With rev-vdW-DF2, we obtain for OH(ads) on Rh(111) precovered with cyclopentadienyl (Cp) groups at 1.3 per nm² (slab cell with a surface area of 1.57 nm²) a minimum bond length from adsorbed-species oxygen to surface rhodium of 2.13 angstrom and an O–H bond length in the adsorbate of 0.98 angstrom.